Calculated properties

Formula	System	Method	Remark	log k (base 10, k in s⁻¹) for the surface reaction from the adsorbed state at 250 °C
W(110) (clean surface)	reaction Hf(NMe2)4 → Hf(NMe2)3* + NMe2* (Hf(NMe2)4 = tetrakis(dimethylamido)hafnium) at a full inhibitor layer of ethanol (bound by EtOH → C2H5O* + ½ H2; 6.7 per nm²), less one molecule per cell,, 1.48 nm² cell, gas at 10 Pa	transition-state theory on optB88-vdW//r2SCAN+rVV10	not checked against measurements; from a constrained structure, not a true saddle; its electronic state is in doubt; the reference layer relaxed to a lower form; with estimated vibrations	-20.9
a-SiO$_{2}$ (F coverage: 4.1 nm⁻²)	reaction F* + SiMe3(NMe2) → NMe2* + SiMe3F (SiMe3(NMe2) = (dimethylamino)trimethylsilane), 1.45 nm² cell, gas at 10 Pa	transition-state theory on optB88-vdW//r2SCAN+rVV10	r2SCAN+rVV10 missed its lab check on sticking probabilities; one patch of a glass that a learned potential made; the slab has a lower form; with estimated vibrations	-1.3
Mo(110) (clean surface)	reaction Ru(tmm)(CO)3 → C7H5O3Ru* + H* (by C-H scission; Ru(tmm)(CO)3 = tricarbonyl(trimethylenemethane)ruthenium) at a full inhibitor layer of (dimethylamino)trimethylsilane (bound by SiMe3(NMe2) → SiC5H14N* + ½ H2; 2.0 per nm²), 1.54 nm² cell, gas at 10 Pa	transition-state theory on optB88-vdW//r2SCAN+rVV10	not checked against measurements; from a constrained structure, not a true saddle; its electronic state is in doubt; the top may be a constrained point on the way into the layer; with estimated vibrations	5.7
amorphous Ta$_{2}$O$_{5}$ film surface with an areal OH density of 4.7/nm²	reaction MoOF4 → MoOF3* + F*, 1.27 nm² cell, gas at 10 Pa	transition-state theory on rev-vdW-DF2//r2SCAN+rVV10	this method missed its lab check on sticking probabilities; includes a surface proton's move; one patch of a glass that a learned potential made; the slab has a lower form; with estimated vibrations	5.6